Ba2Sr2AsPH2 in No. 4
functional: a fit to the RPA's screening (on r2SCAN's bands)
inverse range of the screening: 1.16 Å⁻¹

Zr5Al3C7 in No. 156
functional: r2SCAN
shear modulus: 162 GPa
Young's modulus: 386 GPa

Li3N in Fm-3m
functional: r2SCAN
formation energy: -0.29 eV per atom
expt.: Li3N (P6/mmm): formation enthalpy -164.56 kJ/mol (298 K)

SnF3 in P6/mmm
functional: G0W0 from r2SCAN
narrowing of the bands at the Fermi level by G0W0 from r2SCAN: 1 %
occupied bandwidth by G0W0 from r2SCAN: 3.35 eV
quasiparticle weight Z at the Fermi level by G0W0 from r2SCAN: 0.58

LaPt2Si2 (102) in No. 139
functional: r2SCAN
surface energy: 1.14 J/m²

PbGeF6 in R-3
functional: DD-r2SCANH with spin-orbit coupling
excess of the least direct gap over the band gap by DD-r2SCANH: 0.32 eV

PtTiO4 in No. 62
functional: HSE06
calculated least direct gap: 3.18 eV

CsBaVO4 in No. 19
functional: r2SCAN
volume: 18.4 Å³ per atom

Rb6NaYZr2As6 in No. 72
functional: r2SCAN
formation energy: -0.88 eV per atom

Pd2BeB in No. 38
functional: anisotropic Eliashberg theory in r2SCAN
superconducting temperature by anisotropic Eliashberg theory in r2SCAN: 1.2 K

Na2S3 (sodium trisulfide) in No. 5
functional: DD-r2SCANH
excess of the least direct gap over the band gap by DD-r2SCANH: 0.10 eV

LiPdSb in P63/mmc
functional: r2SCAN
net magnetic moment: 0.00 μB per atom

SnVF8 in No. 53
functional: r2SCAN+U+rVV10
density: 4.18 g/cm³
energy above competing phases: 26 meV/atom

Sc2GaAl5 in P4/mmm, spin-orbit: if heavy
functional: r2SCAN
phonon-limited resistivity at 300 K along the best direction in r2SCAN, with any correction for spin-orbit coupling: 7.39 μΩ cm
ratio of the highest to the lowest resistivity by direction in r2SCAN, with any correction for spin-orbit coupling: 1.02
phonon-limited resistivity at 77 K by Ziman's formula: 0.65 μΩ cm
rise of the phonon-limited resistivity with temperature at 300 K in r2SCAN, with any correction for spin-orbit coupling: 0.402 % per K
Drude lifetime of the electrons at 300 K in r2SCAN, with any correction for spin-orbit coupling: 19.3 fs
plasma energy in r2SCAN, with any correction for spin-orbit coupling: 5.84 eV

P4Se3 in R3m, temperature: 600, bands: hse06, carriers: holes, doping: 21
functional: r2SCAN's bands fitted to HSE06's (with spin-orbit coupling)
band gap of the bands used, in HSE06 with spin-orbit coupling: 2.35 eV

ScMg3B8 in No. 191
functional: PBEsol
resistivity at 300 K: 9.1 μΩ cm